Simulation summary

Formula; Theory; Remark; Work of separation [J/m²]
C2/c Cu6Sn5(100) on Pm-3m KTaO3(110); r2SCAN+rVV10; this method failed a lab check: work of separation; 0.69